Simulation summary

Within rev-vdW-DF2, Cr(C<sub>6</sub>H<sub>6</sub>)(CO)<sub>3</sub> in the solid state (molecular crystal, space group P21/m, 2 formula units per primitive cell) is found to have a mean Cr-C bond length of 2.094 Å, a shortest intermolecular O-H contact of 2.48 Å, a shortest intermolecular C-H contact of 2.78 Å, a shortest intermolecular O-C contact of 3.12 Å and a shortest intermolecular Cr-O contact of 4.35 Å.